We ran GGA-PBE on Mo1 Na1 O6 Re1 (F-43m) and found that its volumetric mass density is 5.90 g/cm3, its signed distance to the hull of all other phases (positive above) is 26 meV atom⁻¹, its cohesion energy is 5.64 eV per atom and its DOS(E_F) is 0.22 per eV per atom.
When Lu1 O3 Pm1 (R3c) is calculated with r²SCAN, the volumetric mass density is 8.31 g/cm3 and the signed distance to the hull of all other phases (positive above) is 32 meV atom⁻¹.